## GeSe₆Sn₂ [No. 162], under biaxial strain of +2.4% in the (0001) plane, other dimensions fixed
r2SCAN+D3(BJ) results
remark: without LO-TO splitting
highest-frequency Γ mode without LO–TO splitting: 255 cm^-1